DFT results

triclinic C20H20Br2CuN4O4 (space group P-1); r2SCAN+rVV10 shifted to the HSE06 gap; refractive index at long wavelengths: 1.75; electronic permittivity: 3.07; refractive index at 589 nm: 1.79; birefringence at long wavelengths: 0.271; birefringence at 589 nm: 0.298; Abbe number: 26
monoclinic SrNa2Br2Cl2 (space group C2/m); r2SCAN+rVV10 shifted to the HSE06 gap; refractive index at long wavelengths: 1.66; electronic permittivity: 2.75; refractive index at 589 nm: 1.68; birefringence at long wavelengths: 0.036; birefringence at 589 nm: 0.039; Abbe number: 39
Ce2(CN2)NCl (space group Cmmm); r2SCAN shifted to the HSE06 gap; refractive index at long wavelengths: 2.28; electronic permittivity: 5.18; refractive index at 589 nm: 2.84; birefringence at long wavelengths: 0.041; birefringence at 589 nm: 0.166; onset of direct absorption at 1 per μm: 2.16 eV
cubic ZnY2O4 (space group Fd-3m); r2SCAN shifted to the HSE06 gap; refractive index at long wavelengths: 1.90; electronic permittivity: 3.62; refractive index at 589 nm: 1.94; Abbe number: 36; onset of direct absorption at 1 per μm: 4.28 eV; calculated onset above band gap: 0.03 eV
tetragonal Cd2TlRb2F7 (space group I4/mmm); r2SCAN shifted to the HSE06 gap; refractive index at long wavelengths: 1.58; electronic permittivity: 2.49; refractive index at 589 nm: 1.60; birefringence at long wavelengths: 0.001; birefringence at 589 nm: 0.001; Abbe number: 49
monoclinic C13H13N3O (space group Pc); r2SCAN+rVV10 shifted to the HSE06 gap; refractive index at long wavelengths: 1.81; electronic permittivity: 3.27; refractive index at 589 nm: 1.87; birefringence at long wavelengths: 0.261; birefringence at 589 nm: 0.305; Abbe number: 16
LiOH (space group P4/nmm); r2SCAN+rVV10 shifted to the HSE06 gap; refractive index at long wavelengths: 1.47; electronic permittivity: 2.16; refractive index at 589 nm: 1.48; birefringence at long wavelengths: 0.018; birefringence at 589 nm: 0.014; Abbe number: 60; vs observed: refractive index 1.46 (at 589 nm)
rhombohedral ZnAg3Na3Cl8 (space group R-3m); r2SCAN shifted to the HSE06 gap; refractive index at long wavelengths: 1.77; electronic permittivity: 3.13; refractive index at 589 nm: 1.80; birefringence at long wavelengths: 0.023; birefringence at 589 nm: 0.025; Abbe number: 40